Computed values

When CdZr2HfB4 (P-6m2) is calculated with r²SCAN, the heat of formation is -0.81 eV/atom. When Na2BeN4 (P21/c) is calculated with r²SCAN, the heat of formation is -0.32 eV/atom. When IrHf3 (I-42m) is calculated with r²SCAN, the Fermi velocity is 1.56 10⁵ m/s. When AlPt2Fe3 (Cmmm) is calculated with r2SCAN+rVV10, the ρ is 12.07 g/cm^3, the energy relative to the most stable decomposition products is 92 meV/atom, the cohesive energy per atom is 5.53 eV/atom and the total DOS at the Fermi energy is 0.45 per eV per atom. We ran r²SCAN on SnAgMgLi (F-43m) and found that its ρ is 5.56 g/cm^3, its cohesive energy per atom is 2.56 eV/atom and its total DOS at the Fermi energy is 0.128 per eV per atom. We ran r²SCAN on SrB2C6 (Fmm2) and found that its ρ is 2.69 g/cm^3, its energy relative to the most stable decomposition products is 7 meV/atom, its cohesive energy per atom is 6.88 eV/atom and its total DOS at the Fermi energy is 0.01 per eV per atom. In experiments on BiNbO4 (phase not stated), the band gap is 2.6 eV. When bismuth niobate (C2/c) is calculated with HSE06, the computed band-gap energy is 3.66 eV. When Pd5B2 (C2/c) is calculated with r²SCAN, the net magnetic moment μ is 0.00 μB/atom.